{"compound": "RuPb2", "space_group": "I4/mcm", "method": "r2SCAN meta-GGA", "bulk elastic modulus [GPa]": 102}